Calculations on a Ga atom (bonded to 4 O at 1.85 to 1.90 Å) in amorphous In-Ga-Zn-O (In:Ga:Zn = 1:3:2) (quenched structure 4, no defects) with r2SCAN (remark: such values missed their lab check; a learned potential made the glass) yield a NQCC C_Q for Ga-71 of -9.1 MHz and a quadrupole asymmetry parameter η of 0.50. Calculations on dissociative ionization of gas-phase VOF3 by electron impact to give VF3⁺ + O + 2e⁻ with CCSD(T)//ωB97X-D3(BJ) (remark: not checked against measurements; some of this molecule's thresholds have a large triples correction) yield a thermodynamic threshold (T = 0 K) of 16.08 eV. Calculations on an O atom (neighbours Zn at 2.00 Å (which has 4 O), Zn at 2.04 Å (4 O), In at 2.11 Å (5 O), In at 2.29 Å (5 O)) in amorphous indium zinc oxide with an atomic In:Zn ratio of 1:1 (quenched structure 4, no defects) with LAK ΔSCF on r2SCAN geometries (remark: not checked against measurements; a learned potential made the glass) yield an O 1s XPS binding energy shift vs. the mean over O atoms in the defect-free film of 0.41 eV. With PBEsol (partly with r2SCAN force constants) + T-matrix and Boltzmann transport, we obtain for the point defect N_O in wurtzite BeO [P6_3mc] (q = -1, defect density 1×10²⁰ cm⁻³, without phonon-carrier scattering, orientational average) (remark: the same calculation in r2SCAN missed its lab check on dopants that give free carriers; the defect's scattering is probably a little low; the change in the bonds probably reaches beyond the atoms calculated) a lattice thermal conductivity at room temperature with defect scattering from force-constant changes only of 317 W m⁻¹ K⁻¹. Calculations on the gas-phase reaction RhCp(C2H4)2 + NH3 → Rh(NH2)(C2H4)2 + CpH with r2SCAN-D4//PBE0-D3(BJ) (remark: not checked against measurements; the saddle lies below the separated products; the barrier from the reactants' complex may be much higher) yield an apparent enthalpy barrier of the single step at 298 K, relative to infinitely separated reactants of 140.2 kJ mol⁻¹. Calculations on H_i in a-InGaZnO4 (averaged over samples, E_F at the CBM, relative to ½H2) with DD-PBE0 (remark: a learned potential made the glass; not checked against measurements) yield a ΔE_f of the most stable configuration among the sites, q = +1 of -0.68 eV and a most-stable-site formation energy (charge -1, only hydridic H counted at -1) of 0.23 eV. With CCSD(T)//ωB97X-D3(BJ), we obtain for the gas-phase ion-pair formation e⁻ + TiCpH3 → TiH3⁺ (rearranged) + Cp⁻ + e⁻ (remark: not checked against measurements; some of this molecule's thresholds have a large triples correction) a thermodynamic threshold (T = 0 K) of 9.69 eV. Calculations on the aqueous species Cr(SO4)(H2O)5⁺ (octahedral, quartet, ligand bound by 1 sulfuryl O; ligand, in any protonation state: sulfate) with ωB97M-V/SMD//B3LYP-D4 with no outer waters yield a partial charge on Cr from IAO population analysis of 1.58 e, a SO4 ligand charge (IAO) of -1.45 e, an average net charge per water ligand from IAO population analysis of 0.17 e, a charge of the most positive hydrogen atom in the intrinsic atomic orbital basis of 0.452 e and a spin density condensed to the chromium atom of 2.92.